Simulation summary

gold(111)/gallium phosphate (10-12) interface, lattice match 2 / r2SCAN+rVV10 (remark: this method failed a lab check: work of separation) / ideal work of separation: 0.707 J/m2
Immm V3B4(001) on I-42d ZnSnAs2(100) / r2SCAN+rVV10 (remark: this method failed a lab check: work of separation) / ideal work of separation: 2.88 J/m2
NdGa₂(0001)/iron platinum (100) interface / r2SCAN+rVV10 / ideal work of separation: 4.23 J/m2 / smallest cross-interface atomic separation: 2.89 Å / contact potential difference: -1.17 eV
Ba₂ZrS₄(001)/potassium iodide (100) interface / r2SCAN+rVV10 / ideal work of separation: 0.561 J/m2 / smallest cross-interface atomic separation: 3.08 Å / potential step due to the interface dipole: 0.277 eV
copper(111)/rhombohedral molybdenum disulfide (0001) interface / r2SCAN+rVV10 (remark: this method failed a lab check: work of separation) / ideal work of separation: 0.852 J/m2
tetragonal germanium dioxide (100)/thulium oxysulfide (01-11) interface / r2SCAN+rVV10 / ideal work of separation: 0.798 J/m2 / smallest cross-interface atomic separation: 1.80 Å / potential step due to the interface dipole: 0.956 eV
hafnium carbide (100)/VIr₃(100) interface / r2SCAN+rVV10 / ideal work of separation: 3.98 J/m2 / smallest cross-interface atomic separation: 2.05 Å / contact potential difference: -1.02 eV
cubic cadmium sulfide (110)/CaIn₂P₂(10-10) interface / r2SCAN+rVV10 / ideal work of separation: 0.697 J/m2 / smallest cross-interface atomic separation: 2.51 Å / potential step due to the interface dipole: 0.916 eV
Fm-3m YSe(100) on Fm-3m LaS(100) / r2SCAN+rVV10 / ideal work of separation: 1.58 J/m2 / smallest cross-interface atomic separation: 2.75 Å / contact potential difference: 0.515 eV
ScNi₂(100)/body-centered cubic tungsten(100) interface, lattice match 3 / r2SCAN+rVV10 / ideal work of separation: 5.22 J/m2 / smallest cross-interface atomic separation: 2.40 Å / contact potential difference: -0.0543 eV
chromium(110)/yttrium orthovanadate (100) / r2SCAN+rVV10 (remark: this method failed a lab check: a work of adhesion's change between two substrates) / ideal work of separation: 1.46 J/m2 / interfacial work of adhesion (bounded above by 2γ of the metal): 1.46 J/m2 / contact angle: 122 deg
Fm-3m Cu(100) on Pm-3m KNiF3(100) / r2SCAN+rVV10 (remark: this method failed a lab check: work of separation) / ideal work of separation: 1.10 J/m2
tungsten disilicide (110)/strontium bismuth tantalate (100) interface / r2SCAN+rVV10 (remark: this method failed a lab check: work of separation) / ideal work of separation: 1.80 J/m2
Ba₃W₂O₉(01-12)/zinc telluride (110) interface / r2SCAN+rVV10 / ideal work of separation: 0.506 J/m2 / smallest cross-interface atomic separation: 1.99 Å / potential step due to the interface dipole: -1.14 eV
P42/nmc Zn3P2(001) on I-42d MgGeP2(001) / r2SCAN+rVV10 / ideal work of separation: 1.23 J/m2 / smallest cross-interface atomic separation: 2.21 Å / potential step due to the interface dipole: -0.884 eV
SrMg₂Bi₂(0001)/silver cobalt oxide (0001) interface / r2SCAN+rVV10 / ideal work of separation: 2.66 J/m2 / smallest cross-interface atomic separation: 1.98 Å / potential step due to the interface dipole: 0.138 eV